According to r2SCAN+rVV10, NaMg4(AsO4)3 in I-42d has a shear elastic modulus of 67 GPa and a Young modulus of 170 GPa.
At the r2SCAN level, Rb2GeS3 in C2/m shows a shear elastic modulus of 5 GPa and a Young modulus of 15 GPa.
According to r2SCAN, Sc4V2O9 in P-3c1 has a shear elastic modulus of 88 GPa and a Young modulus of 229 GPa.
At the LDA level, Mg2Ag6Ga in P42/mnm shows a shear elastic modulus of 28 GPa and a Young modulus of 78 GPa.
At the r2SCAN level, TiHg in P4/mmm shows a shear elastic modulus of 52 GPa and a Young modulus of 136 GPa.
According to r2SCAN, ZrTiAl in P63/mmc has a shear elastic modulus of 69 GPa and a Young modulus of 172 GPa.
According to r2SCAN, MnPtAl in P63/mmc has a shear elastic modulus of 56 GPa and a Young modulus of 150 GPa.
At the r2SCAN+rVV10 level, Sr4CoO6 in R-3c shows a shear elastic modulus of 63 GPa and a Young modulus of 158 GPa.
At the r2SCAN+rVV10 level, BaP3 in P21/c shows a shear elastic modulus of 27 GPa and a Young modulus of 67 GPa.
At the r2SCAN+rVV10 level, Ta3S4 in P63/m shows a shear elastic modulus of 59 GPa and a Young modulus of 149 GPa.
According to PBEsol, Hf3Ti2Ge3 in P63/mcm has a shear elastic modulus of 90 GPa and a Young modulus of 224 GPa.
At the r2SCAN level, BaNi3Si2 in C2/m shows a shear elastic modulus of 30 GPa and a Young modulus of 78 GPa.
At the r2SCAN+rVV10 level, CrSn15Te16 in Im-3m shows a shear elastic modulus of 29 GPa and a Young modulus of 72 GPa.
At the r2SCAN level, HoCo2Si2 in I4/mmm shows a shear elastic modulus of 110 GPa and a Young modulus of 270 GPa.
According to r2SCAN, yttrium pentaphosphide in P21/m has a shear elastic modulus of 46 GPa and a Young modulus of 114 GPa.
At the r2SCAN+rVV10 level, Bi3SbSe6 in Cm shows a shear elastic modulus of 20 GPa and a Young modulus of 51 GPa.
At the r2SCAN level, Ca2Pd2Sn in Fdd2 shows a shear elastic modulus of 23 GPa and a Young modulus of 62 GPa.
According to r2SCAN, corundum-type Mg4Ta2O9 in P-3c1 has a shear elastic modulus of 86 GPa and a Young modulus of 219 GPa.
At the r2SCAN level, monoclinic erbium niobate shows a shear elastic modulus of 65 GPa and a Young modulus of 173 GPa.
At the r2SCAN level, Ta2VOs in Fm-3m shows a shear elastic modulus of 107 GPa and a Young modulus of 281 GPa.
At the r2SCAN+rVV10 level, alpha-Zr2N2S shows a shear elastic modulus of 87 GPa and a Young modulus of 224 GPa.
According to r2SCAN, m-lanthanum vanadate has a shear elastic modulus of 42 GPa and a Young modulus of 112 GPa.
According to PBEsol, ZrWSi in Pnma has a shear elastic modulus of 113 GPa and a Young modulus of 287 GPa.
According to r2SCAN, Bi4As2Se3 in P-3m1 has a shear elastic modulus of 16 GPa and a Young modulus of 42 GPa.
At the r2SCAN+rVV10 level, Eu5Rh2 in C2/c shows a shear elastic modulus of 16 GPa and a Young modulus of 43 GPa.
According to r2SCAN+rVV10, Y3Te4 in Pbam has a shear elastic modulus of 27 GPa and a Young modulus of 66 GPa.
According to r2SCAN, V2Cr2C3 in Cmcm has a shear elastic modulus of 155 GPa and a Young modulus of 382 GPa.
According to r2SCAN, La16CuO16Se3S8 in Cm has a shear elastic modulus of 35 GPa and a Young modulus of 92 GPa.
According to r2SCAN+rVV10, Sc3Ge4 in Cmcm has a shear elastic modulus of 60 GPa and a Young modulus of 148 GPa.
At the r2SCAN level, MoPt15B16 in Cm shows a shear elastic modulus of 67 GPa and a Young modulus of 181 GPa.
At the r2SCAN level, Na2CuO2 in Immm shows a shear elastic modulus of 26 GPa and a Young modulus of 70 GPa.
At the r2SCAN level, KAgMg2F6 in P4/mmm shows a shear elastic modulus of 46 GPa and a Young modulus of 118 GPa.